{"formula": "CaLaBr₄", "sg": "No. 15", "xc": "r2SCAN+rVV10", "ε″ (interband, 3 eV)": 0.32, "ε″ (interband, 5 eV)": 0.13}
{"formula": "Ag₃Sn", "sg": "No. 221", "xc": "DFT (r2SCAN)", "ε″ (interband, 0.5 eV)": 48, "ε″ (interband, 0.75 eV)": 41, "ε″ (interband, 1 eV)": 16, "ε″ (interband, 1.25 eV)": 12, "ε″ (interband, 1.5 eV)": 12, "ε″ (interband, 2 eV)": 6.5}